DFT results

LiMn2O3 [P-1] / r2SCAN+U / density 4.71 g/cm³
orthorhombic Ca2Ru2O7 [Ima2] / HSE / computed band gap 1.7 eV